Calculated properties

the reaction cyclo[CCCHCHCH]* → CCHCHCHC* on Mo(110) precovered with 10.7 O per nm², 1.12 nm² cell; r2SCAN+rVV10//rev-vdW-DF2 (remark: the same calculation in rev-vdW-DF2 missed its lab check on clean surfaces' barriers; the layer rearranges into a higher form than its reference, and a lower one may exist; the layer has a lower arrangement that the search missed; the barrier may be far too high, as the path may not begin at the reactant's lowest pose); reverse activation barrier from the adsorbed product: 1.58 eV
reaction cyclo[C(C)CCHC(CC)CHCH]* → CCHC(CC)CHCHCC* on Ru(0001) precovered with 9.8 O per nm², simulation cell of 1.02 nm² in the surface plane; rev-vdW-DF2 (remark: this method missed its lab check on clean surfaces' barriers; the layer rearranges into a higher form than its reference, and a lower one may exist; an adsorbed state may be short-lived); reverse activation barrier from the adsorbed product: 0.84 eV